Computed values

[r²SCAN] W₂HfN (space group P4/nmm): density of states within about 0.2 eV of the Fermi level = 0.440 states/eV per atom
[vdW-DF2] MnP-type nickel germanide, +1.6% (010) biaxial strain, out-of-plane dimension fixed: density of states within about 0.2 eV of the Fermi level = 0.349 states/eV per atom
[BEEF-vdW] W₂NbS₄Te₂ (space group Cm), at a pressure of 4.5 GPa: density of states within about 0.2 eV of the Fermi level = 0.464 states/eV per atom
[vdW-DF-cx] NiPtIr₂ (space group I4̄m2), (001) biaxial strain, ε = +1.5%: density of states within about 0.2 eV of the Fermi level = 1.214 states/eV per atom, mean Fermi velocity = 3.304 10⁵ m/s, energy relative to the unstrained cell = 8.581 meV/atom, mean in-plane stress, positive in tension = 5.959 GPa